K4Na2AsP (P-6m2) | DFT-PBEsol (remark: without LO-TO splitting) | highest optical phonon frequency at Γ: 171 cm⁻¹
Zr3S2Se4 (P-3m1), +2% isotropic strain within the (0001) plane | GFN1-xTB (tight binding) (remark: doubtful: it relaxed to a cell whose proportions differ from the given one's by over 8%; without LO-TO splitting) | highest optical phonon frequency at Γ: 262 cm⁻¹
β-HfMo2O8 (C2/c), +3% uniaxial strain along [100] | DFT-PBEsol (remark: without LO-TO splitting) | highest optical phonon frequency at Γ: 994 cm⁻¹
Pb5Se3Te2 (Immm), under an applied pressure of 2 GPa | DFT (r2SCAN) (remark: without LO-TO splitting) | highest optical phonon frequency at Γ: 145 cm⁻¹
SrPb5Te6 (C2/m), keeping the SrCa5Te6 lattice | DFT-PBEsol (remark: without LO-TO splitting) | highest optical phonon frequency at Γ: 142 cm⁻¹
SnHg3Se2Te2 (Fmm2), keeping the SnPb3Se2Te2 lattice | DFT-PBEsol (remark: without LO-TO splitting) | highest optical phonon frequency at Γ: 141 cm⁻¹
D03 Fe3Ga (Fm-3m), at 2 GPa | PET-OMat-S (machine-learned potential) (remark: without LO-TO splitting) | highest optical phonon frequency at Γ: 275 cm⁻¹
V3Al (P4/mmm), -2.4% isotropic strain within the (100) plane | hybrid DFT (HSE06) (remark: without LO-TO splitting) | highest optical phonon frequency at Γ: 355 cm⁻¹
Mo2CrS2Se4 (P3m1), -3% (0001) biaxial strain, out-of-plane dimension fixed | rVV10 (remark: not the ground state; doubtful; without LO-TO splitting) | highest optical phonon frequency at Γ: 463 cm⁻¹
NiCu3Al2 (Cmmm) | SevenNet-0 (machine-learned potential) (remark: without LO-TO splitting) | highest optical phonon frequency at Γ: 314 cm⁻¹
W2AlC (P63/mmc) | hybrid DFT (HSE06) (remark: without LO-TO splitting) | highest optical phonon frequency at Γ: 711 cm⁻¹
Sr2SiF8 (C2/m), under uniaxial strain of +2% in the [001] direction | hybrid DFT (HSE06) (remark: without LO-TO splitting) | highest optical phonon frequency at Γ: 809 cm⁻¹
ZrAg5 (Cmmm) | PET-OMat-S (machine-learned potential) (remark: without LO-TO splitting) | highest optical phonon frequency at Γ: 165 cm⁻¹
Ag2HgGeS4 (I-42m) | hybrid DFT (HSE06) (remark: without LO-TO splitting) | highest optical phonon frequency at Γ: 381 cm⁻¹
ReRh2 (Cmcm), -2% isotropic strain within the (010) plane | SevenNet-0 (machine-learned potential) (remark: without LO-TO splitting) | highest optical phonon frequency at Γ: 189 cm⁻¹
SrCaOTe (P63mc) | vdW-DF2 (remark: without LO-TO splitting) | highest optical phonon frequency at Γ: 526 cm⁻¹
Ti2Rh (I4/mmm), -3% uniaxial strain along [001] | hybrid DFT (HSE06) (remark: without LO-TO splitting) | highest optical phonon frequency at Γ: 386 cm⁻¹
B2 cobalt monoaluminide (Pm-3m), +2% isotropic strain within the (111) plane | DFT (LDA) (remark: without LO-TO splitting) | highest optical phonon frequency at Γ: 361 cm⁻¹
monoclinic Ba2BiTaO6, under uniaxial strain of +2% in the [001] direction | DFT (r2SCAN) (remark: without LO-TO splitting) | highest optical phonon frequency at Γ: 765 cm⁻¹
BeZnSi2Bi4 (I-4) | N12 (remark: without LO-TO splitting) | highest optical phonon frequency at Γ: 408 cm⁻¹
Y2Cl3I3 (P-6) | DFT (r2SCAN) (remark: doubtful: it relaxed to a cell whose proportions differ from the given one's by over 8%; without LO-TO splitting) | highest optical phonon frequency at Γ: 262 cm⁻¹
scandium digermanide (Cmcm), under uniaxial strain of +3.6% in the [001] direction | hybrid DFT (HSE06) (remark: without LO-TO splitting) | highest optical phonon frequency at Γ: 269 cm⁻¹
Sr2IrH5 (I4mm), ε = +3.6% along [001], all other strain components zero | DFT-PBEsol (remark: without LO-TO splitting) | highest optical phonon frequency at Γ: 1948 cm⁻¹
Ni2Sn (Fd-3m) | BEEF-vdW (remark: without LO-TO splitting) | highest optical phonon frequency at Γ: 309 cm⁻¹